When BaLa$_5$In$_2$ in No. 123 is calculated with r2SCAN+rVV10, the maximum local moment m$_{max}$ is 0.19 Bohr magnetons, the magnetization is 0.03 T, the absolute value of the spin polarization at E$_F$ is 1 % and the min(E$_{non}$-FM) − E$_{FM}$ is 7 meV per magnetic atom.

We ran r2SCAN+rVV10 on CaAlSnH in No. 156 and found that its computed direct band gap is 1.47 eV.

When Rh$_3$TlB$_2$ in No. 160 is calculated with r2SCAN+rVV10, the ρ is 11.16 g/cm^3, the energy above the convex hull of competing phases is 25 meV per atom, the cohesion energy is 5.70 eV/atom and the total density of states (TDOS) at E$_F$ is 0.50 per eV per atom.

When Y$_2$O$_2$ICl in No. 99 (face: (0 0 1)) is calculated with a learned potential, on slabs that it relaxed and DFT didn't, the area-weighted surface energy of the Wulff shape (MLIP-relaxed slabs, no DFT relaxation) is 0.33 J/m^2, the area fraction of the dominant facet family in the Wulff shape (MLIP-relaxed slabs, no DFT relaxation) is 76 %, the Wulff shape flatness (MLIP-relaxed slabs, no DFT relaxation) is 6.76, the equilibrium crystal shape (ECS) elongation from MLFF-relaxed slabs without DFT relaxation is 1, the sphericity Ψ of the Wulff construction from slabs optimized with a machine-learned interatomic potential and not with DFT is 0.55 and the area fraction of {001} facets in the Wulff shape (MLIP-relaxed slabs, no DFT relaxation) is 76 %.

We ran r2SCAN on NiOsIr$_2$ in No. 119 and found that its ΔE$_f$ is 0.1 eV/atom.

When ScOsSi in No. 129 is calculated with r2SCAN, the net magnetic moment μ is 0.0 μB/atom.

We ran r2SCAN ΔSCF with a full core hole on the F–Si(O)–S–Si–CCH surface dimer (ε = +1%) and found that its ΔBE(Si 2p, right atom) is 1.09 eV.

We ran B3LYP-D3(BJ) energies with OrbMol vibrations in transition-state theory on SiMe3(NiPr2), 250 °C and found that its decimal logarithm of the selectivity in favour of oxide is 9.60.

We ran r2SCAN+rVV10 on Ce$_3$B$_2$C$_3$ in No. 65 and found that its net magnetic moment μ is 0.0 μB/atom.

When CH3|Ge1Si3|CH3 at −2.6% strain with 5×10¹² electrons per cm² is calculated with VASP (PBE, rigid bands), the ΔE$_g$ (Stark) is 119 meV.

We ran r2SCAN on Ni6Sn2GeSi in P-6m2 and found that its ρ is 8.44 g/cm^3, its cohesion energy is 4.60 eV/atom and its total density of states (TDOS) at E$_F$ is 0.467 per eV per atom.

When molybdenum diphosphide in No. 36 is calculated with r2SCAN, the net magnetic moment μ is 0.0 μB/atom.

We ran r2SCAN on ReGa4 in Im-3m (no spin) and found that its volume per atom is 19 Å^3/atom.

We ran r2SCAN+rVV10 on tin(IV) fluoride in No. 43 and found that its ρ is 5.06 g/cm^3 and its cohesion energy is 4.03 eV/atom. In experiments on SnF4 (I4/mmm), the density is 4.78 g/cm³ (292 K) and the cohesive energy is 3.69 eV per atom (heats of formation).

When Ba$_4$Al$_2$Hf$_2$O$_{11}$ in No. 194 is calculated with r2SCAN, the volume per atom is 14 Å^3/atom.

We ran r2SCAN on SrS2 in C2/c and found that its ρ is 3.27 g/cm^3 and its cohesion energy is 4.18 eV/atom.

We ran HSE06+D3 on lithium iodate in No. 148 and found that its ΔE$_f$ is -0.9 eV/atom. Experimentally, LiIO3 (P63) has a formation enthalpy of -120.31 kcal/mol (298 K).

We ran r2SCAN on LaPtGa in Pnma and found that its ρ is 10.35 g/cm^3, its cohesion energy is 5.27 eV/atom and its total density of states (TDOS) at E$_F$ is 0.504 per eV per atom.

When KBiCo$_2$O$_6$ in No. 162 (NSP calculation) is calculated with r2SCAN, the volume per atom is 15 Å^3/atom.

When YCu$_2$ in No. 191 is calculated with r2SCAN, the ΔE$_f$ is -0.2 eV/atom.

When CaZn2N2 in P-3m1 is calculated with r2SCAN, the ΔE$_f$ is -0.5 eV/atom.

We ran r2SCAN on PrCo2In in Pmma and found that its ρ is 7.88 g/cm^3, its energy above the convex hull of competing phases is 89 meV per atom and its total density of states (TDOS) at E$_F$ is 0.51 per eV per atom.

When C15 SrIr$_2$ is calculated with r2SCAN, the ΔE$_f$ is -0.3 eV/atom.

We ran r2SCAN, with faces that a learned potential relaxed and DFT didn't on Ce$_2$N$_2$BrCl in No. 99 and found that its formation energy of a 5 nm nanoparticle from MLIP-relaxed slabs (no DFT relaxation) is -1.946 eV/atom.

We ran r2SCAN on TiCoNi$_2$ in No. 123 and found that its volume per atom is 11 Å^3/atom.

We ran r2SCAN on YRhAs in No. 62 (NSP calculation) and found that its ΔE$_f$ is -1.2 eV/atom.

When SrTh$_3$Ni$_4$ in No. 59 is calculated with r2SCAN+rVV10, the net magnetic moment μ is 0.0 μB/atom.

We ran HSE06 on La$_2$CrH$_6$ in No. 225 and found that its computed VBM–CBM gap is 0.3 eV.

We ran r2SCAN+D4 on the PbFCl-type lanthanum fluorosulfide (111) surface and found that its E$_{surf}$ is 0.8 J/m^2.

We ran our DFT code (PBEsol) on HfO2: polar orthorhombic HfO2 with 1 La and 1 Zr added, and 2 Hf and 1 O removed, in charge state −2, structure c15a30 and found that its energy relative to the initial configuration is -0.15 eV.

When the (01-12) surface of delafossite AgAlO2 in R-3m is calculated with r2SCAN+rVV10, the ionisation energy is 5.3 eV.

We ran vdW-DF3-opt2 on KRhP in No. 129 and found that its barrier height for layer gliding is 1.46 meV Å⁻² and its interlayer sliding barrier (at the harder gap if there are two) is 1.46 meV Å⁻².